1. Ag2AuIn2Pd2 [C2/m]: optPBE-vdW mean density of states in a window of roughly ±0.2 eV centred on EF 0.325 states/eV per atom
2. Al3IrLa [I4mm], Zr_La center, 1 of 5 replaced: PBEsol substitutional energy 1.0 eV